First-principles data

* Ba2MgSb2 (barium magnesium antimonide) (Ibam): r2SCAN+rVV10 Mg NQCC (absolute value) 0.663 MHz, highest ν_NQR(Mg) 0.179 MHz, EFG Vzz (Sb) -4.85 ×10²¹ V/m², Sb quadrupolar asymmetry parameter ηQ 0.88, Sb NQCC (absolute value) 63.7 MHz, highest ν_NQR(Sb) 17.2 MHz
* Na2HfTe3O12 (R-3m): r2SCAN Hf NQCC (absolute value) 716 MHz, highest ν_NQR(Hf) 153 MHz, EFG Vzz (Te) -16.2 ×10²¹ V/m², Te quadrupolar asymmetry parameter ηQ 0.38